{"compound": "WSSe", "space_group": "R3m", "system": "sheet, 2 layers", "method": "DFT (LDA)", "remark": "doubtful", "ionization potential [eV]": 4.61}
{"compound": "Co3Ni2Si10", "space_group": "C2/m", "method": "DFT-r2SCAN", "density of states within about 0.4 eV of the Fermi level [states/eV per atom]": 0.192}